## ordered Cd0.6Hg0.4S [No. 44], (010) slab, t_film = 10.3 Å
PBEsol results
computed band gap: 1.20 eV

## Mg2Cd2TeS3 [No. 8]
MACE-MPA-0+D3(BJ) (machine-learned potential) results
bulk modulus B0: 50 GPa

## AgCu4Al2 [No. 139]
r2SCAN results
enthalpy of formation: -0.15 eV/atom

## Hf2ZnC [No. 194], (10-10) slab, t_film = 14.0 Å
r2SCAN+SOC results
electronic DOS in a window of about ±0.2 eV centered on the Fermi energy: 0.567 states/eV per atom

## copper aluminum ditelluride [No. 6], sheet, 3-layer
HSE06+D3 results
electron affinity: 3.40 eV

## FePt4 [No. 87]
LDA results
magnetization M: 0.73 μB/atom

## Ca5AuSi2 [No. 69], Hf_{Ca} (site 2 of 3), site fraction 1/20
PBEsol results
substitution energy E_sub: 0.78 eV

## HfGe2SiO8 [No. 71]
WC results
direction-averaged hole mass mh (harmonic mean): 1.573 m_0